the reaction cyclo[CH(SiH2)CHCHCHCH]* → (Cp)* + SiH2* on Si-terminated ZrSi2(021) (axes c < a < b) was studied in RPBE//rev-vdW-DF2 (remark: not checked against measurements), where its energy change of the surface reaction, each species adsorbed on its own equals -0.28 eV.

The reaction O-H* + CoCp(CO)2 → O-Co(CO)2* + CpH (CoCp(CO)2 = dicarbonyl(cyclopentadienyl)cobalt) on amorphous Al2O3 with 7.2 OH per 100 Å² of surface (lateral cell area: 1.11 nm²) was studied in ωB97M-V//r²SCAN+rVV10 (remark: not checked against measurements; one patch of a glass that a learned potential made; the slab has a lower form), where its ΔE, separated reactants → adsorbed products equals -0.13 eV, its E(separated products) − E(separated reactants) equals 0.16 eV and its energy of desorption of the volatile product equals 0.30 eV.

the elementary step CH2CNCH* → CHCNCH* + H* at the Al/Ir-terminated (110) surface of IrAl was studied in r²SCAN+rVV10//rev-vdW-DF2 (remark: not checked against measurements), where its energy change of the surface reaction, each species adsorbed on its own equals -0.17 eV.

Within r²SCAN+rVV10//rev-vdW-DF2, the elementary step Al(C2H5)Cl* + * → Al(C2H5)* + Cl* on θ-CuAl2(001) with Al termination (remark: this method puts whole depositions too far uphill) is found to have an energy change of the surface reaction, each species adsorbed on its own of 0.22 eV.